formula	space group	case	theory	variation of the optical absorption onset with polarisation [eV]	linear absorption coefficient at a wavelength of 589 nm [per μm]	maximum theoretical power conversion efficiency (PCE) of a solar absorber layer 500 nm thick [%]	ε_∞ (IPA)
Zn₂SrN₂	P3̄m1, No. 164	gap: own, wavelength: 589, thickness: 500	r²SCAN with independent particles and r²SCANh's gap	0.15	5.41	28.8	6.54